compound; space group; case; method; result
K2NiF4-type Sr2VO4; -; -; PBEsol+DMFT; "max. long-lived d moment (PM state) 0.688 μ_B; largest instantaneous d-shell magnetic moment 1.578 μ_B"
NiAuIn4; P4/mmm; -; PBEsol+DMFT; "max. long-lived d moment (PM state) 0.040 μ_B; largest instantaneous d-shell magnetic moment 0.949 μ_B; quasiparticle mass renormalization 1.076"
tungsten molybdenum vanadium telluride W2MoVTe8; Pmm2, No. 25; Ga incorporated on the W sublattice (Ga_W) (site 1 of 2), site fraction 1/4; PBEsol+DMFT; "max. long-lived d moment (PM state) 1.286 μ_B; largest instantaneous d-shell magnetic moment 2.200 μ_B"
chromium zinc gallium sulfide Cr4ZnGaS8; I-4m2, No. 119; -; PBEsol+DMFT; "max. long-lived d moment (PM state) 3.217 μ_B; largest instantaneous d-shell magnetic moment 3.430 μ_B"
vanadium selenide VSe2; P6_3/mmc, No. 194; -; PBEsol+DMFT; "max. long-lived d moment (PM state) 0.607 μ_B; largest instantaneous d-shell magnetic moment 1.922 μ_B"
Fe2Ir3Zn; P4/mmm; (101) surface, 7.8 Å film; PBEsol+DMFT; "max. long-lived d moment (PM state) 2.543 μ_B; largest instantaneous d-shell magnetic moment 2.792 μ_B"
BaVAsO6; P312, No. 149; -; PBEsol+DMFT; "max. long-lived d moment (PM state) 0.019 μ_B; largest instantaneous d-shell magnetic moment 1.431 μ_B"
intermetallic Ni2Fe2Pd3; Cm, No. 8; -; PBEsol+DMFT; "max. long-lived d moment (PM state) 2.695 μ_B; largest instantaneous d-shell magnetic moment 2.871 μ_B"
A15 V3Ge; Pm-3n; -; PBEsol+DMFT; "max. long-lived d moment (PM state) 0.324 μ_B; largest instantaneous d-shell magnetic moment 1.888 μ_B; quasiparticle mass renormalization 1.331"
CrZnSF5; P1; neutral F vacancy (site 8 of 10), 32-atom cell; PBEsol+DMFT; "max. long-lived d moment (PM state) 3.198 μ_B; largest instantaneous d-shell magnetic moment 3.312 μ_B"
intermetallic MnAl5(10-10); P-62m, No. 189; 8.1-Å-thick slab; PBEsol+DMFT; "max. long-lived d moment (PM state) 0.874 μ_B; largest instantaneous d-shell magnetic moment 2.243 μ_B; quasiparticle mass renormalization 1.558"
Nb3V4Sn2; P-3m1; neutral Sn-on-Nb antisite (next to 6 Sn and 8 V), 36-atom cell; PBEsol+DMFT; "max. long-lived d moment (PM state) 0.571 μ_B; largest instantaneous d-shell magnetic moment 2.034 μ_B"
manganese boride MnB2; P6/mmm, No. 191; Br incorporated on the B sublattice (Br_B), site fraction 1/16; PBEsol+DMFT; "max. long-lived d moment (PM state) 2.369 μ_B; largest instantaneous d-shell magnetic moment 2.905 μ_B"
niobium vanadium sulfide NbV2S6; Cm, No. 8; -; PBEsol+DMFT; "max. long-lived d moment (PM state) 0.598 μ_B; largest instantaneous d-shell magnetic moment 1.846 μ_B; quasiparticle mass renormalization 1.503"
HfVGaN; P-3m1; -; PBEsol+DMFT; "max. long-lived d moment (PM state) 0.223 μ_B; largest instantaneous d-shell magnetic moment 1.827 μ_B"
intermetallic CrAl; Fd-3m, No. 227; neutral Cr antisite on the Al site (Cr_Al), 32-atom supercell; PBEsol+DMFT; "max. long-lived d moment (PM state) 1.102 μ_B; largest instantaneous d-shell magnetic moment 2.389 μ_B"
intermetallic HfCoNiGa(110); F-43m, No. 216; 8.5-Å-thick slab; PBEsol+DMFT; "max. long-lived d moment (PM state) 0.475 μ_B; largest instantaneous d-shell magnetic moment 1.495 μ_B; quasiparticle mass renormalization 1.507"
intermetallic FeCo2Ga; Fm-3m, No. 225; -; PBEsol+DMFT; "max. long-lived d moment (PM state) 2.600 μ_B; largest instantaneous d-shell magnetic moment 2.801 μ_B"
Hf2CrRh; P4/mmm; -; PBEsol+DMFT; "max. long-lived d moment (PM state) 0.974 μ_B; largest instantaneous d-shell magnetic moment 2.193 μ_B"
Ti2TaNi; P4/mmm; (110) surface, 4.2 Å film; PBEsol+DMFT; "max. long-lived d moment (PM state) 0.281 μ_B; largest instantaneous d-shell magnetic moment 1.673 μ_B; quasiparticle mass renormalization 1.235"
intermetallic SrCoGa5; P4/mmm, No. 123; Al incorporated on the Ga sublattice (Al_Ga) (12-fold site), site fraction 1/20; PBEsol+DMFT; "max. long-lived d moment (PM state) 0.137 μ_B; largest instantaneous d-shell magnetic moment 1.393 μ_B"
intermetallic NiSn2; Fm-3m, No. 225; -; PBEsol+DMFT; "max. long-lived d moment (PM state) 0.042 μ_B; largest instantaneous d-shell magnetic moment 0.957 μ_B; quasiparticle mass renormalization 1.135"
titanium lead aluminum oxide Ti23PbAl8O4; P4mm, No. 99; -; PBEsol+DMFT; "max. long-lived d moment (PM state) 0.287 μ_B; largest instantaneous d-shell magnetic moment 1.661 μ_B"
rhombohedral perovskite LaCuO3; -; Cd incorporated on the Cu sublattice (Cd_Cu), 25% Cd doping; PBEsol+DMFT; "max. long-lived d moment (PM state) 0.144 μ_B; largest instantaneous d-shell magnetic moment 0.942 μ_B"